At the r2SCAN meta-GGA level, Bi8AuPt3 [No. 148] shows a cell volume per atom of 27 Å³/atom.
According to PET-OMat-S (machine-learned potential), Ni3PdIr3Fe7 [No. 99] has a cell volume per atom of 12 Å³/atom.